DFT results

4H-SiC, oxygen–vacancy defect pair (O_C–V_C), in its lowest form at each charge; r2SCAN meta-GGA (remark: not checked against measurements); Ω_rel at q = 0 -1.3 Å³; dE_f/dε for biaxial strain in the (001) plane, tension positive, q = 0 229 meV/%; rate of change of the formation energy with uniaxial-stress tensile strain along [100], q = 0, lowest value over orientations -75 meV/%; dE_f/dε for uniaxial stress ∥ [100] (ε > 0 in tension, q = 0, max. over orientations) 175 meV/%